PBEsol run on orthorhombic AgCu2Sn in Amm2, orthorhombic finished: DOS within ~0.2 eV of EF = 0.262 states/eV per atom, Hill-averaged shear modulus GH = 36.36 GPa, aggregate Young's modulus Y (VRH) = 98.71 GPa, Hill-averaged Poisson ratio = 0.358, vL (polycrystal) = 4.148 km/s, transverse sound velocity vt of the polycrystalline aggregate = 1.953 km/s
LAK run on trigonal VW2 in P-3m1, trigonal finished: DOS within ~0.2 eV of EF = 0.625 states/eV per atom, mean carrier speed at the Fermi energy = 4.929 10⁵ m/s
HSE06 run on tetragonal SrRuIrSi2 in I-4m2, tetragonal finished: DOS within ~0.2 eV of EF = 0.347 states/eV per atom
r2SCAN run on rhombohedral Sc2InN in R-3m, rhombohedral finished: DOS within ~0.2 eV of EF = 0.496 states/eV per atom, mean carrier speed at the Fermi energy = 4.738 10⁵ m/s, directionally averaged bare plasma frequency = 4.429 eV, basal-plane Drude plasma energy ħω_p = 5.031 eV, free-carrier plasma energy in the c direction = 2.868 eV, product of resistivity and electron mean free path, averaged over directions = 13.25 10⁻¹⁶ Ω m²